Calculated properties

Compound & Space group & Case & Method & Remark & Result \\
\hline
AsBa$_4$ClSe$_2$ & P2/m & silicon substitutional on arsenic, substitution level 1/4 & HSE & - & theoretical maximum gap around the Fermi energy 0.678 eV; theoretical E$_{gap}$ (HOMO-LUMO) 0.678 eV; net spin magnetization integrated over the cell 1 μB; maximum atom-resolved spin moment 0.545 μB \\
KNaO$_6$Ru$_2$ & C2/c & - & HISS & not the ground state & theoretical maximum gap around the Fermi energy 3.299 eV; theoretical E$_{gap}$ (HOMO-LUMO) 3.299 eV; maximum atom-resolved spin moment 0.503 μB \\